| compound | case | method | remark | stable charge state at the VBM of 4H-SiC [e] | lowest-formation-energy charge state at the 4H-SiC conduction band minimum [e] |
|---|---|---|---|---|---|
| C dangling bond (backed by three Si, a C adatom over a second-layer C) near the interface of SiO2 on the polar faces of 4H-SiC | 0.4 Å into a-SiO2 from interface 1, SiO2/4H-SiC(0001) (Si face) | TASK | one site in one model; shallow levels aren't counted | 1 | -1 |